First-principles data

Q: What does PBEsol give for Al$_4$As$_2$InSb$_3$ (Cm, monoclinic)?
A: The m$_e$* is 0.07 m_e.